Task: estimate the PBEsol result for CrFe5Ir2N2 (I4/mmm) (remark: doubtful: the cell and its end members may not have kept one structure).
Answer: ΔE_mix vs. Pm-3m Cr3IrN and Pm-3m Fe3IrN -18.30 meV/atom